VOF3 (P21/c, monoclinic) was studied in r²SCAN+rVV10 shifted to the HSE06 gap, where its refractive index at long wavelengths equals 1.76, its electronic permittivity equals 3.09, its refractive index at 589 nm equals 1.79, its birefringence at long wavelengths equals 0.202, its birefringence at 589 nm equals 0.216 and its Abbe number equals 33.

Within DFT (r2SCAN), Ru4CrTi3 (P4/mmm, tetragonal) is found to have a net moment of 0.0 μB per atom.

Within DFT (r2SCAN), Sn3MgLa5 (P63/mcm, hexagonal) is found to have a states at the Fermi level per eV per atom of its element (La 5d) of 0.72, a states at the Fermi level per eV per atom of its element (La 4f) of 0.075, a states at the Fermi level per eV per atom of its element (Sn 5s) of 0.009 and a states at the Fermi level per eV per atom of its element (Sn 5p) of 0.17.

Ti2Mn3Co3O16 (Cm, monoclinic) was studied in hybrid DFT (HSE06), where its theoretical least direct gap equals 2.70 eV.

Within DFT (r2SCAN), Pt4Sb (Imma, orthorhombic) is found to have a colour CIELAB (L*) of 82, a colour CIELAB (a*) of 1, a colour CIELAB (b*) of 1 and a colour CIELAB (C*) of 2.

Fe2VTa3 (P4/mmm, tetragonal) was studied in DFT (r2SCAN), where its plasma frequency equals 3.13 eV, its rms Fermi velocity equals 3.11 ×10⁵ m/s, its resistivity times mean free path equals 17.3 ×10⁻¹⁶ Ω m², its lowest plasma frequency equals 1.95 eV, its highest plasma frequency equals 3.57 eV and its resistivity times mean free path along best axis equals 13.0 ×10⁻¹⁶ Ω m².

Within DFT (r2SCAN), Zn2CdNaF7 (Imma, orthorhombic) is found to have an energy of formation of -2.6 eV per atom.

Within DFT (r2SCAN), La3Ti2N6 (I4/mmm) is found to have an energy of formation of -1.6 eV per atom.

Ir4LaSrGe4 (P4/mmm, tetragonal) was studied in DFT (r2SCAN), where its energy of formation equals -0.8 eV per atom.

Within DFT (r2SCAN), Sn2Ni3Li3 (R3m, rhombohedral) is found to have a states at the Fermi level of 0.42 per eV per atom.

UMn2Na3Se6 (C2/m, monoclinic) was studied in DFT (r2SCAN), where its electron density of states mass equals 1.9 m_e, its effective density of conduction states at 300 K equals 6.8e+19 per cm³, its distance to the next conduction band of its spin equals 0.13 eV, its distance to the conduction bottom of the other spin equals 0.64 eV, its hole mass equals 0.92 m_e and its hole density of states mass equals 1.4 m_e.

C12H8ClNO2S2 (P-1, triclinic) was studied in r²SCAN + SOC, where its valence spin splitting equals 0.00 meV, its valence spin splitting coefficient α equals 0.00 eV Å, its conduction spin splitting equals 0.00 meV and its conduction spin splitting coefficient α equals 0.00 eV Å.

Cu3FeP4O16 (Pm, monoclinic) was studied in r²SCAN+U, where its plasma frequency equals 1.05 eV, its rms Fermi velocity equals 1.88 ×10⁵ m/s, its resistivity times mean free path equals 101 ×10⁻¹⁶ Ω m², its lowest plasma frequency equals 0.07 eV, its highest plasma frequency equals 1.80 eV and its resistivity times mean free path along best axis equals 34.3 ×10⁻¹⁶ Ω m².

Within DFT (r2SCAN), Li3SbO4 (P2/c, monoclinic) is found to have an electron mass (at 2° from the normal to the ab plane) of 0.55 m_e, an electron mass (along b) of 0.57 m_e and an electron mass (at 2° from a) of 0.71 m_e.

Within r²SCAN + SOC, Li4RbCsAs2 (Pmm2, orthorhombic) is found to have a valence spin splitting of 0.00 meV and a conduction spin splitting of 0.00 meV.

Within r²SCAN+U, FeP4O12 (P21, monoclinic) is found to have a volume of 14 Å³ per atom.

Within DFT (r2SCAN), Sr2Ca3Zn4 (P21/c) is found to have a volume of 30 Å³ per atom.

Pt5VMg4 (P4/mmm, tetragonal) was studied in DFT (r2SCAN), where its mean Bader charge (Mg) equals 1.62 e, its mean Bader charge (V) equals 1.25 e and its mean Bader charge (Pt) equals -1.54 e.

Fe6ScSi6 (P6/mmm, hexagonal) was studied in DFT (r2SCAN) (remark: metallic, and in good metals electrons carry most of the heat), where its bulk over shear modulus equals 1.41, its longitudinal sound speed equals 7.43 km/s, its transverse sound speed equals 4.48 km/s, its mean sound speed equals 4.96 km/s, its Debye temperature equals 635 K and its minimum lattice thermal conductivity equals 1.7 W/(m K).

Li2PaTe3 (C2/m) was studied in r²SCAN+rVV10, where its mean Bader charge (Li) equals 0.90 e, its mean Bader charge (Pa) equals 1.91 e and its mean Bader charge (Te) equals -1.24 e.

BiLa2N (P4/nmm, tetragonal) was studied in r²SCAN+rVV10, where its mean Bader charge (La) equals 1.68 e, its mean Bader charge (Bi) equals -1.61 e and its mean Bader charge (N) equals -1.76 e.

Na2CuInF8 (P-1) was studied in r²SCAN shifted to the HSE06 gap, where its onset of direct absorption at 1 per μm equals 3.15 eV, its theoretical onset above band gap equals 0.06 eV, its onset of direct absorption at 10 per μm equals 3.44 eV, its direct absorption at 589 nm equals 0.00 per μm and its efficiency of an ideal solar cell 0.5 μm thick by direct absorption equals 3.0 %.

Within r²SCAN+U, Mo4PaO12 (I4/mmm, tetragonal) is found to have a volume of 13 Å³ per atom.

WPdCs2Se4 (Fddd, orthorhombic) was studied in r²SCAN+rVV10, where its mean Bader charge (Cs) equals 0.81 e, its mean Bader charge (Pd) equals -0.08 e, its mean Bader charge (W) equals 1.37 e and its mean Bader charge (Se) equals -0.73 e.